Calculated properties

- α-Al2O3 [R-3c], C on Al's site next to a vacancy of Al, charge 0, spin 1, about C1 symmetry, nucleus: Al with 6 O at 1.89 to 1.95 Å, part of the defect, 3.71 Å from the atom with the most spin: r²SCAN on HSE06 geometries (remark: the ground state is unsure) e²qQ/h of ²⁷Al 3.48 MHz, net spin within the atom's Voronoi cell 0.000 electrons
- wurtzite AlN [P63mc], vacancy of Al next to a vacancy of N, charge +3, spin 3/2, about Cs symmetry, nucleus: Al with 4 N at 1.87 to 1.89 Å, 1.89 Å from the atom with the most spin, mean of 2 alike, the lower in isotropic coupling's size of 2 such: DD-PBE0 on HSE06 geometries (remark: a state with opposed spins is lower; the ground state is unsure) e²qQ/h of ²⁷Al 3.24 MHz, net spin within the atom's Voronoi cell 0.001 electrons